Computed values

crystal & symmetry & method & remark & enthalpy of mixing ΔH$_{mix}$ from the Imm2 end members In$_{2}$GaP$_{3}$ and In$_{2}$GaAs$_{3}$ [meV per atom] \\
\hline
In$_{4}$Ga$_{2}$As$_{3}$P$_{3}$ & P1 & WC & doubtful: it includes the strain energy of another functional's geometry & 8.522 \\